crystal  system  theory  remark  result
gaseous CrOBr2  name: dibromooxochromium  G0W0@ωB97X-D3(BJ)//ωB97X-D3(BJ)  not checked against measurements  electron binding energy of occupied level 13, numbered downward from the highest with degenerate levels taken together 15.1 eV; electron binding energy of occupied level 14, numbered downward from the highest with degenerate levels taken together 15.3 eV; electron binding energy of occupied level 15, numbered downward from the highest with degenerate levels taken together 24.2 eV; electron binding energy of occupied level 16, numbered downward from the highest with degenerate levels taken together 29.5 eV; electron binding energy of occupied level 17, numbered downward from the highest with degenerate levels taken together 30.3 eV
gaseous FeOCl2  name: dichlorooxoiron  G0W0@ωB97X-D3(BJ)//ωB97X-D3(BJ)  not checked against measurements  electron binding energy of occupied level 13, numbered downward from the highest with degenerate levels taken together 13.8 eV; electron binding energy of occupied level 14, numbered downward from the highest with degenerate levels taken together 14.0 eV; electron binding energy of occupied level 15, numbered downward from the highest with degenerate levels taken together 14.4 eV; electron binding energy of occupied level 16, numbered downward from the highest with degenerate levels taken together 14.8 eV; electron binding energy of occupied level 17, numbered downward from the highest with degenerate levels taken together 16.1 eV; electron binding energy of occupied level 18, numbered downward from the highest with degenerate levels taken together 16.1 eV
gaseous MoCl2(OMe)  name: dichloro(methoxo)molybdenum  G0W0@ωB97X-D3(BJ)//ωB97X-D3(BJ)  not checked against measurements  electron binding energy of occupied level 13, numbered downward from the highest with degenerate levels taken together 13.2 eV; electron binding energy of occupied level 14, numbered downward from the highest with degenerate levels taken together 13.4 eV; electron binding energy of occupied level 15, numbered downward from the highest with degenerate levels taken together 13.5 eV; electron binding energy of occupied level 16, numbered downward from the highest with degenerate levels taken together 16.1 eV; electron binding energy of occupied level 17, numbered downward from the highest with degenerate levels taken together 16.4 eV; electron binding energy of occupied level 18, numbered downward from the highest with degenerate levels taken together 16.7 eV
gaseous OsO2F2  name: difluorodioxoosmium  G0W0@ωB97X-D3(BJ)//ωB97X-D3(BJ)  not checked against measurements  electron binding energy of occupied level 13, numbered downward from the highest with degenerate levels taken together 31.6 eV; electron binding energy of occupied level 14, numbered downward from the highest with degenerate levels taken together 36.6 eV